Calculated properties

PBEsol ΔSCF on r2SCAN+rVV10 geometries predicts that a C atom (bonded to 2 H and C, and to O of the surface) of intact adsorbed C2H4 on clean monoclinic HfO2(001) surface (0.95 nm⁻² coverage) (remark: not checked against measurements; the surface is metastable, as it has a lower form; a bond of the surface opens) has a core-level C 1s binding-energy shift (relative to C bonded to 2 H and C in gaseous C2H4) of 0.47 eV.
HSE06 hybrid DFT predicts that Ga on As's site next to a vacancy of As in zinc-blende GaAs (F-43m) (charge +2, spin 1/2, about Cs symmetry, nucleus: As with 4 Ga at 2.39 to 2.47 Å, 3.98 Å from the atom with the most spin, mean of 2 alike) (remark: probably depends on the cell's size; the isotropic part lacks core polarization; in a test radical the isotropic part was over 25% off the all-electron value) has an isotropic ⁷⁵As hyperfine coupling a of 6.26 MHz and an axial ⁷⁵As hyperfine coupling b (A∥ = a + 2b) of 6.18 MHz.
RPBE on r2SCAN+rVV10 geometries gives a wurtzite-type Zn0.67Mg0.33O(0001) capacitor with Ti-terminated TiC(111) electrodes at zero bias (monodomain film with 8 cation planes, chemically ordered with the minority cation in zigzag chains, lattice mismatch taken up by straining the rocksalt TiC) (remark: the same calculation in HSE06 missed its lab check; the electrode is strained by up to 6.1%; an interface reacted; carriers spilled into the film in r2SCAN+rVV10, so barriers and fields reflect a pinned band edge, not the interface) an electron barrier (interface that the polarization points away from) of -0.96 eV, an electron barrier (interface that the polarization points toward) of 0.09 eV, a hole barrier (interface that the polarization points away from) of 2.77 eV and a hole barrier (interface that the polarization points toward) of 1.72 eV.
harmonic transition-state theory on optB88-vdW//rev-vdW-DF2 predicts that the reaction Rh(CH2CHCH2)(CO)2* → Rh(CO)2* + CH2CHCH2* on Si-terminated MnP-type RhSi(011) (axes b < a < c) precovered with 3.8 CH2CHCH2 per nm² (1.58 nm² cell) (remark: the same calculation in rev-vdW-DF2 missed its lab check on clean surfaces' barriers; the layer has a lower arrangement that the search missed; the saddle has no imaginary mode on a rigid slab; the surface itself rearranges; any barrier to entering the layer is left out; may be too fast, as any rise to the separated fragments isn't counted) has a log10 of the reaction probability per collision from the gas (300 °C, if the layer doesn't block it) of 0.0.
r2SCAN+rVV10 on rev-vdW-DF2 geometries gives an ordered monolayer of the sulfonic acid C12H26O3S (R-SO3H → RSO3* + ½ H2, R = dodecyl) on bare Al(111) surface (2-molecule cell, 4.15 molecules/nm²) (remark: not checked against measurements; a thicker slab binds a little more weakly) a reaction energy per molecule (from the uncoated surface and the gas, negative if favourable) of -3.06 eV.
HSE06 hybrid DFT gives H_i in a-In-Sn-O (In:Sn = 5:1) (155-atom supercell, sample 5) (remark: a learned potential made the glass; not checked against measurements; the RPA puts such levels lower in energy) a transition level below conduction band (+1/-1, between each charge's most stable site, counting only the hydride at -1) of -1.63 eV and a transition level below conduction band (+1/-1, between each charge's most stable site) of -1.27 eV.
one-shot HSE06 on r2SCAN+rVV10 orbitals and geometries gives a free-standing (011) film of 8 cation layers cut from polar orthorhombic (Pca21) ZrO2 (polar axis c, with 2 × (OH⁻ added on the positive face and H⁺ added on the negative face) per 38 Å² cell) (remark: not checked against measurements; the bare film is only metastable; it may have no barrier to the lower form; sensitive to the arrangement of H; only metastable) a change in ionisation energy from the bare film (from the bulk band edge, mean of both faces) of -0.61 eV.
HSE06 hybrid DFT gives Zr on Si's site next to interstitial O in α-quartz SiO2 (P3221) (net spin 2 μB at charge +2 and 1 μB at charge +1) (remark: it has rearranged away from the named sites; such energies were too low in their lab check) a vertical emission energy if radiative (electron capture at charge +2) of 4.91 eV and a vertical photoionization energy (hole release from charge +2) of 2.91 eV.
rev-vdW-DF2 predicts that Al(CH3)2Cl adsorbed on Al/Sc-terminated Al3Sc(111) precovered with 2.5 (MeCp) per nm² (periodic surface cell of 2.03 square nanometres) (remark: the surface itself rearranges; the layer rearranges into a higher form than its reference, and a lower one may exist; may include a further rebuilding of the surface) has a shortest bond from adsorbate Al to surface Al of 2.98 Å, a shortest bond from adsorbate Al to surface Sc of 3.22 Å, a shortest bond from adsorbate Cl to surface Sc of 2.59 Å, a longest Al-C bond length within the adsorbate of 2.00 Å and a Al-Cl bond length within the adsorbate of 2.31 Å.
binary-encounter-Bethe (BEB) theory on G0W0 levels//ωB97X-D3(BJ) gives gaseous OsI4 (name: osmium tetraiodide) (remark: not checked against measurements) a total electron-impact ionization cross section at 10 eV of 1.14 Å², a total electron-impact ionization cross section at 12 eV of 3.95 Å², a total electron-impact ionization cross section at 15 eV of 9.72 Å², a total electron-impact ionization cross section at 20 eV of 16.9 Å², a total electron-impact ionization cross section at 30 eV of 24.9 Å² and a total electron-impact ionization cross section at 50 eV of 29.0 Å².
HSE06 ΔSCF on r2SCAN geometries gives Sb on Al's site in rhombohedral LaAlO3 (R-3c) (charge +2, atom: O with 1 Al at 1.93 Å, 1 Sb at 1.95 Å and 4 La at 2.54 to 3.04 Å, 1.9 Å from the defect) (remark: such values missed their lab check) a core-level O 1s binding-energy shift (relative to the perfect crystal) of 1.21 eV.
r2SCAN+rVV10//rev-vdW-DF2 predicts that the reaction Rh(acac)(cod)* → Rh(cyclo[CH2CH2CHCHCH2CHCHCH])(acac)* + H* on Rh(111) precovered with 11.4 Al per nm² (1.57 nm² cell, acac: acetylacetonate, cod: 1,5-cyclooctadiene) (remark: the same calculation in rev-vdW-DF2 missed its lab check on clean surfaces' barriers; the layer has a lower arrangement that the search missed; the search may have missed a lower arrangement of the layer; the slab's lower magnetic state isn't used; it binds differently on the clean surface) has an energy of the transition state less that on the clean surface, both relative to the gas of -0.44 eV.
r2SCAN meta-GGA gives an Zn atom added to borophosphosilicate glass (3 B : 2 P : 14 Si) (charge +1 e, most stable site in each amorphous cell, cell-averaged) (remark: the glass is a bond-switching model) a Bader charge of Zn of 0.83 e and a net spin moment of 1 μB.
collision-limit rate theory on ωB97M-V//ωB97X-D3(BJ) gives the gas-phase ligand-exchange reaction AlH2F + BH3 → AlH3 + BH2F (remark: not checked against measurements; no saddle was found, and the real rate may be far lower; the pair may be trapped as a complex) a log10 of an upper bound on the rate constant in cm³ molecule⁻¹ s⁻¹ (100 °C, high-pressure limit) of -14.6, a log10 of an upper bound on the rate constant in cm³ molecule⁻¹ s⁻¹ (200 °C, high-pressure limit) of -13.4, a log10 of an upper bound on the rate constant in cm³ molecule⁻¹ s⁻¹ (300 °C, high-pressure limit) of -12.6 and a log10 of an upper bound on the rate constant in cm³ molecule⁻¹ s⁻¹ (400 °C, high-pressure limit) of -12.1.
RPBE on rescaled r2SCAN geometries predicts that an I interstitial (I(i)) in cubic Pt (Fm-3m) (at 1 bar I2, assuming no compound formation) (remark: not checked against measurements; run without spin, though r2SCAN would give the crystal moments; the small cell strains the interstitial, raising its energy) has a log10 of the solubility in I atoms per host atom (100 °C) of -100.8, a log10 of the solubility in I atoms per host atom (400 °C) of -57.8 and a log10 of the solubility in I atoms per host atom (800 °C) of -37.8.
harmonic transition-state theory on RPBE//rev-vdW-DF2 gives the reaction IrCp(CO)2* → IrCp(CO)* + CO* on Ir(211) (remark: an adsorbate's ring lies on the surface, and has nearly left its metal; it probably has a faster way to split) a log10 of the backward rate constant in s⁻¹ (300 °C, per site at unit coverages) of 4.7.
r2SCAN+rVV10 gives single-layer SnS-type PbGeTe2 with upper Ge/Te and lower Pb/Te atoms (coherent switching, fixed cell, transition state) (remark: not checked against measurements) a shortest Pb-Te distance (Pb with 5 neighbors) of 2.95 Å, a longest Pb-Te distance (Pb with 5 neighbors) of 3.26 Å, a shortest Ge-Te distance (Ge with 5 neighbors) of 2.73 Å and a longest Ge-Te distance (Ge with 5 neighbors) of 3.53 Å.
CCSD(T)//ωB97X-D3(BJ) predicts that the gas-phase addition of CH3OH to VOCl3 to form V(CH3O)(OH)Cl3 (remark: not checked against measurements) has a reaction enthalpy at 298 K of 48.9 kJ/mol.
optB88-vdW on rev-vdW-DF2 geometries gives an ordered monolayer of the phosphonic acid C11H26NO3P (R-PO(OH)2 → RPO3H* + ½ H2, R = 11-aminoundecyl) on unfunctionalized NiAl(110) (1-molecule cell, 4.33 molecules/nm²) (remark: not checked against measurements; noisy by about 0.05 eV) a work function of the uncoated surface of 4.92 eV.
ωB97M-V/SMD//B3LYP-D4 predicts that F⁻-assisted aqueous H2O2 oxidation of Si-H in the Si(SiH3)2F-H model cluster of silicon (microsolvated by 3 additional waters, 1 M etchant with its components preassociated, oxidation via a stepwise route) (remark: this method missed its lab check) has a Gibbs energy of the reactant complex relative to the separated reactants (25 °C) of 15.0 kJ/mol, a Gibbs energy of the intermediate relative to the separated reactants (adduct, 25 °C) of 15.3 kJ/mol, a Gibbs energy of the second transition state relative to the separated reactants (H-O forms, Si-H breaks, O-O breaks and H transfer, 25 °C) of 79.3 kJ/mol and a Gibbs energy of the product complex relative to the separated reactants (25 °C) of -445.6 kJ/mol.
PBEsol at r2SCAN's lattice gives a C interstitial adjacent to a vanadium dopant on a Si site in 4H-SiC (4H, q = 0, Cs symmetry) a bond length C-C (at the defect) of 1.364 Å.
BEEF-vdW on rev-vdW-DF2 geometries predicts that an ordered monolayer of the thiol C8H18S (R-SH → RS* + ½ H2, R = octyl) on bare Nb(110) surface (2-molecule cell, 3.72 molecules/nm²) (remark: not checked against measurements) has a reaction energy per molecule (from the uncoated surface and the gas, negative if favourable) of -2.98 eV and a work function of the uncoated surface of 4.68 eV.
r2SCAN+rVV10//rev-vdW-DF2 gives the reaction AlCl3* → AlCl2* + Cl* on Al-terminated RuAl(100) precovered with 5.6 Cl per nm² (1.07 nm² cell) (remark: the same calculation in rev-vdW-DF2 missed its lab check on clean surfaces' barriers; the saddle has no imaginary mode on a rigid slab; the search may have missed a lower arrangement of the layer; the clean surface's value is doubtful) an energy of the transition state less that on the clean surface, both relative to the gas of 0.35 eV.
DD-r2SCAN predicts that a Hf dopant on a Mg site (HfMg) in rock-salt MgO (total magnetic moment 0 μB for q = +2 and 1 μB for q = +1) has a mass-weighted displacement ΔQ between the charge states (+2/+1) of 1.14 amu^½ Å and a largest displacement of an atom between the charge states (+2/+1) of 0.11 Å.